[r²SCAN] titanium tin oxide Ti7Sn3O20 (Cmmm, no. 65): density = 5.13 g/cm³
[r²SCAN] yttrium iron palladium silicide YFePdSi2 (I-4m2, no. 119): density = 6.25 g/cm³
[r²SCAN] Sr3Si4P6 (P2_1/m, no. 11): density = 3.17 g/cm³
[r²SCAN] barium copper fluoride BaCuF5 (Imma, no. 74): density = 4.61 g/cm³
[r²SCAN] Zr3Co8In (P3m1): density = 8.54 g/cm³
[r²SCAN] Ba11Sr3 (Immm): density = 3.23 g/cm³
[r2SCAN+rVV10] aluminum titanium telluride AlTi4Te8 (F-43m, no. 216): density = 5.76 g/cm³
[r2SCAN+U+rVV10] CoSnF6·6H2O (P-1, no. 2): density = 2.47 g/cm³
[r²SCAN] silver palladium platinum fluoride AgPdPtF6 (P4_2nm, no. 102): density = 6.48 g/cm³
[r²SCAN] CeHS (P6_3/mmc, no. 194): density = 5.51 g/cm³
[r2SCAN+rVV10] MgBi3 intermetallic (Imm2, no. 44): density = 9.00 g/cm³
[r2SCAN+rVV10] barium aluminum sulfide Ba3AlS5 (I4/mcm, no. 140): density = 4.12 g/cm³
[r2SCAN+U] lutetium tungsten oxide LuWO4 (I4_1/a, no. 88): density = 9.76 g/cm³
[r²SCAN] neptunium nitride Np2N3 (Ia-3, no. 206): density = 11.2 g/cm³
[r²SCAN] La2AgZn6 (Fm-3m): density = 7.00 g/cm³
[r2SCAN+rVV10] lanthanum gold telluride LaAu3Te3 (R-3, no. 148): density = 9.19 g/cm³
[r²SCAN] LaAuZn2 (F-43m) (remark: elastically unstable): density = 9.20 g/cm³
[r²SCAN] nickel cobalt vanadium sulfide NiCoVS4 (Imma, no. 74): density = 4.56 g/cm³
[r²SCAN] La4AgAl (P21/m): density = 6.23 g/cm³, hydrostatic bulk modulus = 36.5 GPa
[r2SCAN+U] δ-Ce11O20: density = 6.73 g/cm³
[r²SCAN] BaPd2Sn2 (C2/m) (remark: elastically unstable): density = 7.70 g/cm³
[r2SCAN+U+rVV10] fresnoite-type (NH4)2V3O8: density = 2.46 g/cm³
[r²SCAN] Cu2SiO3 (Imm2, no. 44): density = 5.08 g/cm³
[r2SCAN+U] calcium nickel oxide CaNiO3 (P6_3/mmc, no. 194) (remark: elastically unstable): density = 4.47 g/cm³
[r²SCAN] radium lanthanum niobium oxide Ra2LaNbO6 (C2/m, no. 12): density = 7.73 g/cm³
[r²SCAN] BaSbO3 (C2/m): density = 6.68 g/cm³
[r²SCAN] eta-Cu2In (P6_3/mmc, no. 194): density = 9.00 g/cm³
[r²SCAN] indium hafnium fluoride InHfF5 (P2_1/c, no. 14): density = 6.16 g/cm³
[r2SCAN+rVV10] Cs4Sb2O5 (Cm, no. 8): density = 4.90 g/cm³
[r²SCAN] MnGeOS (P4/nmm, no. 129): density = 4.45 g/cm³
[r2SCAN+U+rVV10] magnesium cobalt manganese oxide MgCo2Mn4O12 (C2, no. 5) (remark: elastically unstable): density = 4.71 g/cm³
[r2SCAN+rVV10] gallium zirconium fluoride Ga2ZrF6 (C2/m, no. 12): density = 3.71 g/cm³